compound, space group, system, theory, remark, result
LaZrN2, R-3m, "neutral N interstitial, 28-atom cell", DFT (r2SCAN), -, density of states within about 0.4 eV of the Fermi level 0.237 states/eV per atom
Mg3GeSi4N8, "C2, No. 5", "neutral N vacancy (site 3 of 4), relative to the pure elements, supercell of 32 atoms", r2SCAN+D3(BJ), doubtful: it includes the strain energy of another functional's geometry, formation energy 4.5 eV
Y6Sb2As3Te, "P-1, No. 2", "neutral native Te interstitial, relative to the pure elements, supercell of 36 atoms", DFT (LDA), doubtful: it includes the strain energy of another functional's geometry, formation energy 1.9 eV
Pt2TaS2Se4, "Cm, No. 8", "neutral Pt vacancy (next to 1 S and 5 Se), relative to the pure elements, supercell of 27 atoms", r2SCAN+D3(BJ), -, formation energy 1.7 eV
Sr3Fe2GaO9, P-3m1, "Zn substituting for Fe, 1 in 6", DFT (r2SCAN), doubtful, spin polarisation near the Fermi level -7.25 %
Sr3SSe2, Immm, "neutral S vacancy, 30-atom cell, from the pure elements", DFT (PBEsol), -, formation energy 4.8 eV
InPdSr(001), "Pnma, No. 62", 16.9-Å-thick slab, DFT (r2SCAN), -, mean distance to the nearest neighbour 2.916 Å; distance between the film's outermost nuclei 16.04 Å; shortest distance between two atoms 2.701 Å
Bi2CdBa2(100), "Cmc2_1, No. 36", 10.0-Å-thick slab, DFT (PBEsol), -, ionization energy 3.6 eV
B2 IrSc(110), -, 9.0-Å-thick slab, HISS, -, calculated band gap 0.0 eV
Zr3Mn2Au, P4/mmm, "(110) surface, 8.9 Å film", hybrid DFT (HSE06), -, net magnetic moment 0.7 μB/atom
ZrS2I2, "C2/m, No. 12", "neutral Zr vacancy, relative to the pure elements, supercell of 30 atoms", MACE-MPA-0+D3(BJ) (machine-learned potential), -, formation energy 6.0 eV
PbMgSSe, "C2/m, No. 12", -, DFT (r2SCAN), -, hole mass (harmonic mean over directions) 0.538 m_e
InSb, "P3m1, No. 156", "Re substituting for In, 1/18 substitution", MACE-MPA-0 (machine-learned potential), -, substitution energy 3.1 eV
NbZrSb, "Pnma, No. 62", "neutral Sb vacancy, relative to the pure elements, supercell of 24 atoms", SevenNet-0 (machine-learned potential), -, formation energy 2.8 eV
IrAsTe, "P2_13, No. 198", "Se substituting for As, 1/8 substitution", hybrid DFT (HSE06), -, calculated widest gap near the Fermi level 1.134 eV; calculated gap between filled and empty levels 0.000 eV
Fe2N, "P-31m, No. 162", -, DFT (PBEsol), "doubtful: the average over energy may be far from the value at the Fermi level itself, and can even change the other way", density of states within about 0.4 eV of the Fermi level 1.023 states/eV per atom